When Al₄Pt₃Ru (P4/mmm, #123) is calculated with DFT (r2SCAN), the N(E) within ~0.2 eV of EF is 0.252 states/eV per atom. We ran DFT-LDA on Sn₂V₂S₇Se (P3m1, #156) (same cell size and shape as Nb₂Sn₂S₇Se) and found that its maximum atom-resolved spin moment is 1.089 Bohr magnetons. We ran DFT (r2SCAN) on AlO (Imm2, #44) (-2% (010) biaxial strain) and found that its volume per atom is 14.2 Å3/atom. When W2SSe3 (P3m1) is calculated with r2SCAN+D3(BJ), the volume per atom is 19.9 Å3/atom.